r2SCAN ΔSCF on HSE06 geometries predicts that a C atom (bonded to 4 Si at 1.85 to 1.90 Å; 3.2 Å from the defect's centre; 1.4 Å into the 4H-SiC from the interface at the Si face (0001) of 4H-SiC) at Si on C's site (charge 0; 1.1 Å into the 4H-SiC from the interface at the Si face (0001) of 4H-SiC) in a stack of SiO₂ on 4H-SiC(0001) and (000-1) (remark: atoms' shifts narrowly missed their lab check; one small model of the interface) has a C 1s core-level shift (CLS) referenced to the average binding energy inside the 4H-SiC with the defect absent of -0.07 eV.
r2SCAN meta-GGA gives an In atom (bonded to 6 O; 3.79 Å from the defect) at an O vacancy holding one H (charge -1; as H on metal; the missing O was bonded to 1 In, 1 Ga and 1 Zn; nearest metals Ga at 1.4 Å, In at 1.8 Å, Zn at 2.2 Å, In at 3.2 Å and Zn at 3.3 Å) in amorphous In-Ga-Zn-O (In:Ga:Zn = 4:2:3) (remark: such values missed their lab check, which had only other elements; a learned potential made the glass; it may ionize in a larger cell; metals trap two of the electrons, and in HSE06 such forms are almost never as stable as charge +1) a C_Q(¹¹⁵In) of 230 MHz and a η (EFG) of 0.51.
HSE06 on r2SCAN geometries gives Ge (Fd-3m) with In on 1.56% of the Ge sites (6.8×10²⁰ cm⁻³) (periodic array of neutral dopants, at the undoped r2SCAN lattice, no spin-orbit coupling, conduction band edge taken at L) (remark: not checked against measurements) a shift of the lowest split CBM level upon doping of 0.027 eV, an unfolding weight of the lowest-energy CBM sublevel of 74 %, an E(2nd-lowest split CBM level, doped) − E_CBM(undoped) of 0.235 eV and a spectral weight (split conduction band edge, 2nd-lowest level) of 14 %.
r2SCAN+rVV10 with HSE06 band edges gives substitutional Sn on the Mo site (Sn_Mo) in molybdenite (molybdenum disulfide) (space group P6₃/mmc) a zero-phonon energy for hole capture at a centre of charge -2 of 0.96 eV, a Franck–Condon shift for hole capture at charge -2 of 0.03 eV and a full width at half maximum of the emission band at room temperature for hole capture at charge -2 of 0.10 eV.
r2SCAN ΔSCF on r2SCAN+rVV10 geometries gives a Hf atom (in Cl3Hf; bonded to 3 Cl, and to 2 O of the surface) of the adsorbed product of the step HfCl4 → HfCl3* + Cl* on clean m-ZrO₂(1̄11) (coverage 0.75 × 10¹⁴ cm⁻²) (remark: not checked against measurements; the product may have lower forms; less sure for a transition metal in a compound) a ΔE_B(Hf 4f7/2) relative to Hf bound to 4 Cl in HfCl₄(g) of -2.16 eV, an initial-state contribution to the Hf 4f7/2 core-level shift relative to Hf bonded to 4 Cl in gas-phase HfCl₄ of -0.92 eV and a Hf 4f7/2 core-level shift minus its initial-state part, relative to Hf bonded to 4 Cl in gas-phase HfCl₄ of -1.24 eV.
B2GP-PLYP-D3(BJ)//ωB97X-D3(BJ) predicts that gaseous GaCl2I (name: dichloroiodogallium) has an ionisation energy (vertical) of 10.23 eV.
HSE06 on r2SCAN+rVV10 geometries gives an unsupported monoclinic θ-Al₂O₃(100) film (C2/m, 4 cation layers) (11.8 x 2.9 x 5.6 Å reference cell for hkl, uncovered surfaces) (remark: not checked against measurements; the k-mesh can miss a band edge) an EA (bulk band edge, mean of both faces) of 1.22 eV.
scalar-relativistic CCSD(T) gives an isolated system of one neutral indium atom and one neutral tellurium atom (lowest-energy state found, with respect to the isolated atoms) (remark: not checked against measurements) a potential energy of interaction with the atoms 1.5 Å apart of 33.09 eV, a potential energy of interaction with the atoms 1.6 Å apart of 21.33 eV, a potential energy of interaction with the atoms 1.8 Å apart of 7.906 eV, a potential energy of interaction with the atoms 2 Å apart of 1.625 eV, a potential energy of interaction with the atoms 2.2 Å apart of -1.172 eV and a potential energy of interaction with the atoms 2.4 Å apart of -2.235 eV.
PBEsol ΔSCF on r2SCAN+rVV10 geometries predicts that a Si atom (bonded to N and 3 C) of intact adsorbed SiMe3(NMe2) on bare Mo(110) (coverage 0.89 per nm²) (remark: its lab check passed, but had no case like this; at best metastable, as a reacted form is lower; the hole is probably overscreened in this small cell) has a Si 2p3/2 binding energy (referenced to the Fermi level, calibrated to one measured line) of 101.31 eV.
vdW-DF2 gives iPrOH adsorbed on bare θ-TaN(0001), ending in Ta (coverage 1.12 per nm², intact) (remark: the same calculation in r2SCAN+rVV10 missed its lab check; the surface is metastable, as it has a lower form; at best metastable, as a reacted form is lower in r2SCAN+rVV10) an E_ads (negative for stable adsorption) of -0.93 eV.
r2SCAN + SOC + Boltzmann transport with a constant mean free path predicts that TaFeP (space group Pnma) (relaxed using the r2SCAN functional, b the shortest axis and c the longest) (remark: the same calculation in r2SCAN missed its lab check) has an apparent carrier concentration from the magnitude of the mean Hall coefficient at 295 K of 2.02 ×10²² cm⁻³ and a Hall mobility at 295 K divided by the mean free path in nm of 0.771 cm²/(V s).
r2SCAN-D4//ωB97X-D3(BJ) gives the gas-phase dissociative electron attachment e⁻ + LaHCl2 → LaCl2 + H⁻ (remark: not checked against measurements) an E_th (thermochemical, 0 K) of 2.12 eV.